Calculated properties

| compound | space group | case | theory | result | lab value |
|---|---|---|---|---|---|
| Gd2ZrO5 | Cmcm | - | r²SCAN | C44 57.0 GPa; C55 60.9 GPa; C66 11.9 GPa | - |
| Pd5GeAs | P4/mmm | - | r²SCAN | mean Bader basin volume V_Bader of Pd 16.0 Å^3; mean Bader basin volume V_Bader of Ge 14.1 Å^3; mean Bader basin volume V_Bader of As 14.4 Å^3 | - |
| KLi2LaSb2 | P-3m1 | - | r²SCAN with spin–orbit coupling | VB split-off energy 0.56 eV; magnitude of the valence-band spin splitting 0.00 meV; valence-band spin-splitting strength αv 0.00 eV Å; conduction-electron spin splitting 0.00 meV; SOC-induced spin-splitting parameter α (conduction band) 0.00 eV Å | - |
| GaAu3Sr2Ge4 | No. 115 | - | r²SCAN | atomic volume 21 Å^3/atom | - |
| MgGaAlS4 | I-4 | - | r²SCAN shifted to the HSE06 gap | long-wavelength limit of the optical refractive index n∞ 2.15; optical permittivity ε_opt 4.61; refractive index n (λ = 589 nm) 2.22; birefringence Δn at long wavelengths 0.012; Δn(589 nm) 0.018; Abbe number Vd 22 | - |
| Ir6Cr5Si | No. 71 | - | r²SCAN | Cr 3d partial density of states at the Fermi level per eV per Cr atom 0.49; Ir 5d partial density of states at the Fermi level per eV per Ir atom 0.35; Si 3p partial density of states at the Fermi level per eV per Si atom 0.14 | - |
| stannite-type CdCu2SiTe4 | - | - | r²SCAN+rVV10 | shear modulus of elasticity 23.7 GPa; E 62.4 GPa; lateral contraction ratio ν 0.32; mass per unit volume 5.86 g/cc; bulk modulus of elasticity 56.7 GPa; Ranganathan–Ostoja-Starzewski anisotropy index 0.82 | density = 5.86 g/cm³ (stannite, 300 K, X-ray) |
| HfLi2Cl6 | No. 163 | - | r²SCAN+rVV10 shifted to the HSE06 gap | refractive index for 589 nm light polarised normal to the c axis 1.86; nc(589 nm) 1.83 | - |
| PuMnKS3 | No. 63 | - | r²SCAN+rVV10 | electron DOS effective mass 12 mₑ; effective density of states in the conduction band at 300 K 1e+21 cm^-3; energy distance to the next-lowest conduction band with the same spin orientation 0.00 eV; mh* 9.5 mₑ; density of states effective mass of holes 9.5 mₑ; effective density of states at the valence band edge at 300 K 7.3e+20 cm^-3 | - |
| Au4SrBa3 | No. 229 | - | r²SCAN | atomic volume 31 Å^3/atom | - |
| Pu2K3SbTe6 | No. 12 | - | r²SCAN+rVV10 | hole effective mass along the b axis 2.9 mₑ; hole effective mass at 16 degrees from the crystallographic a direction 3.6 mₑ; hole mass 16° off the ab-plane normal 8.6 mₑ | - |
| CeCs2I6 | No. 225 | - | r²SCAN+rVV10 | NN Ce–I separation 3.01 Å; NN Cs–I separation 4.18 Å | - |
| Hf4IrPt3 | Pmm2 | - | r²SCAN | intensity reflection coefficient at 450 nm 47 %; intensity reflection coefficient at 550 nm 49 %; intensity reflection coefficient at 633 nm 51 %; intensity reflection coefficient at 650 nm 51 % | - |
| GaIrZr | No. 62 | 193Ir Mössbauer spectroscopy | r²SCAN | isomer shift at Ir nuclei with respect to a metallic Ir absorber 1.36 mm/s | - |
| La4GaBiO | Cmcm | - | r²SCAN+rVV10 | density of states at the Fermi level with spin-orbit coupling 0.64 per eV per atom | - |
| Ba2Mn3(SeO3)6 | P21/c | - | HSE | calculated energy gap 2.3 eV | - |
| BiNi6Sc12 | No. 204 | - | r²SCAN | net spin moment 0.0 Bohr magnetons per atom | - |
| Cs2US2Br4 | C2/m | - | HSE | calculated lowest direct bandgap 2.62 eV; calculated band gap including spin-orbit coupling 2.24 eV; calculated direct gap Eg,dir with spin-orbit coupling included 2.32 eV | - |
| W2RuIr5 | Amm2 | - | r²SCAN | W 5d orbital occupancy per atom 4.8; tungsten 5d band centre (filled states only, Fermi level at zero) -3.89 eV; Ru 4d orbital occupancy per atom 7.2; ruthenium 4d band centre (filled states only, Fermi level at zero) -3.30 eV; Ir 5d orbital occupancy per atom 7.8; iridium 5d band centre (filled states only, Fermi level at zero) -4.13 eV | - |
| Y4MgAg3 | Pmmm | - | r²SCAN | real part of the dielectric function at 633 nm -3.2; imaginary dielectric function ε2(633 nm) 11 | - |
| Sr2Fe2O5 | Ima2 | - | r²SCAN+U | C11 188 GPa; C12 112 GPa; C13 92.8 GPa; C22 204 GPa; C23 68.0 GPa; C33 213 GPa | - |
| ZrHf2Mg | No. 99 | - | r²SCAN | mean Bader basin volume V_Bader of Mg 9.8 Å^3; mean Bader basin volume V_Bader of Hf 25.7 Å^3; mean Bader basin volume V_Bader of Zr 29.0 Å^3 | - |
| MoBa2F8 | No. 12 | - | HSE | calculated lowest direct bandgap 2.31 eV | - |
| C5H6OS | P21/c | - | r²SCAN+rVV10 | E(VB) − E(VB−1) 0.00 eV | - |